First-principles data

Crystal  Symmetry  Case  Method  Remark  Result
monoclinic HfO2  -  sulfur on the oxygen site next to tin on the hafnium site, charge +1, spin 1/2, on the O site with 3 Hf at a mean 2.08 Å, about C1 symmetry, nucleus: O with 3 Hf at 2.08 to 2.14 Å, 2.97 Å from the atom with the most spin  HSE06  this charge is never the stable one  p-orbital spin population in the atom's PAW sphere 0.023 electrons
aqueous cleavage of the Si-O bond of Si(OH)3-OH by water (helped by acetic acid)  -  3 further explicit waters, etchant at 1 mol/L, associative path  r2SCAN-D4/SMD//B3LYP-D4  this method missed its lab check  complexation free energy at 25 °C (reactant complex minus separated reactants) 7.1 kJ mol⁻¹; Gibbs activation energy ΔG‡ of TS1 measured from the separate reactants (2 H transfers with formation of the Si-O bond, 25 °C) 58.2 kJ mol⁻¹; free energy of the adduct intermediate relative to the isolated reactants at 25 °C 46.9 kJ mol⁻¹; ΔG_TS2 relative to the free reactants (Si-O breaking, T = 25 °C) 50.8 kJ mol⁻¹; Gibbs energy ΔG of the post-reactive complex relative to the reactants at infinite separation (25 °C) 9.2 kJ mol⁻¹
Cu(hfac)(cod) adsorbed on Al/Cu-terminated η2-CuAl(001) (axes b < c < a)  -  cod: 1,5-cyclooctadiene, hfac: hexafluoroacetylacetonate  r2SCAN+rVV10//rev-vdW-DF2  the same calculation in rev-vdW-DF2 missed its lab check on binding energies; an adsorbed state has a lower form, perhaps behind a barrier; some starts fell apart, so it may be short-lived  harmonic Gibbs free energy of adsorption at 10 Pa and 200 °C -2.01 eV; harmonic Gibbs free energy of adsorption at 10 Pa and 300 °C -1.69 eV; harmonic Gibbs free energy of adsorption at 10 Pa and 400 °C -1.37 eV
HfC  Fm-3m, no. 225  B bound to the Hf vacancy, B next to 4 C, host C displaced off the lattice sites  r2SCAN  -  Bader charge on B 1.52 e; volume of the B atom's Bader basin 3.9 Å^3
4H-SiC  -  aluminum on the silicon site next to scandium on the silicon site, 4H polytype, charge -1, spin 1/2, on the hexagonal site of Si and the quasi-cubic site of Si, about Cs symmetry, nucleus: Si with 4 C at 1.85 to 1.91 Å, 3.36 Å from the atom with the most spin, mean of 2 alike  PBEsol on HSE06 geometries  the isotropic part lacks core polarization  ²⁹Si isotropic hyperfine coupling constant 2.59 MHz; anisotropic part b of the silicon-29 hyperfine interaction (where A∥ = a + 2b) -0.26 MHz
SiO2-covered Si(110) capped with HfO2  -  Si dangling bond (backed by three Si, a centre of the Pb family) near the interface, 0.9 Å into the Si from interface 1, the upper (110) face of Si against SiO2, total charge 0, reaction: Si• + H2 → Si-H + H  HISS  one path at one site in one model; the same calculation in HSE06 missed its lab check  total-energy change from separated reactants to separated products 1.45 eV
clean Mo(110)  -  C atom (bonded to 3 C and Ru) of intact adsorbed Ru(EtCp)2, coverage 0.89 per nm²  r2SCAN+rVV10  partly dissociated, with a bond stretched by over 18%  smallest bonded C–C distance 1.42 Å; longest C–C bond length 1.49 Å; bond distance R(C–Ru) 2.32 Å; vertical distance above the highest heavy atom of the adsorbate-free surface 3.6 Å
Si(111)–OH at 100% coverage of the Si atop sites  -  band of the O-H stretch of hydrogen-bonded OH bonded to Si (one mode per cell) at the reacting site after the step O-H* + HfCl4 → O-HfCl3* + HCl, 1.2 nm² cell  PBEsol  an idealized termination; the product may have lower forms  ν̃_harm 3348 cm⁻¹
bilayer of H-WSeTe (Se-W-Te from the bottom) on H-WSeTe (Te-W-Se from the bottom) in AbA AbA stacking  -  sites lettered from the bottom, anions in capitals  optB86b-vdW  not checked against measurements; sensitive to the choice of valence shells  ΔE relative to AbA BcB stacking 84.61 meV per unit cell; interlayer distance between facing atomic planes 3.775 Å
loss of one H atom from adsorbed CH3CH2OH to the Ru(0001) surface, leaving CH2CH2OH* and H*, at a CO precoverage of 9.8 per nm²  -  1.02 nm² cell  r2SCAN+rVV10//rev-vdW-DF2  not checked against measurements  ΔEr (each adsorbed species calculated separately) -0.08 eV
an interstitial N2 molecule in amorphous In-Zn oxide (In:Zn = 1:3)  -  -  DD-PBE0  a learned potential made the glass; not checked against measurements; a lower hop is often missed; one hop doesn't show how mobile it is; the sites that gave a value needn't be typical  scatter (one standard deviation) among sites beside voids of the barrier for the easiest single jump of N2 to another position in charge state 0 0.37 eV
an α-In2Se3-type monolayer of Al2O3  -  relaxed from a polar start, fourfold metal below and sixfold above  PBEsol  not checked against measurements; another form is lower than the polar one  unit-cell parameter 2.927 Å; vertical centre-to-centre distance between the highest and lowest atoms 4.26 Å; zX,mid − (zM1 + zM2)/2 0.211 Å; out-of-plane 2D polarization (positive upward) -34.14 pC/m; ΔV (vacuum above minus vacuum below) -3.856 V